{"formula": "Au1 Rb3 Te2", "sg": "R-3c", "xc": "r²SCAN+rVV10 shifted to the HSE06 gap", "refractive index at long wavelengths": 2.04, "electronic permittivity": 4.15, "refractive index at 589 nm": 2.18, "birefringence at long wavelengths": 0.415, "birefringence at 589 nm": 0.543, "Abbe number": 9.3}
{"formula": "In3 Te1", "sg": "P63/mmc", "xc": "r²SCAN+rVV10", "plasma frequency [eV]": 4.91, "rms Fermi velocity [×10⁵ m/s]": 8.16, "resistivity times mean free path [×10⁻¹⁶ Ω m²]": 17.8, "lowest plasma frequency [eV]": 4.58, "highest plasma frequency [eV]": 5.50, "resistivity times mean free path along best axis [×10⁻¹⁶ Ω m²]": 15.0}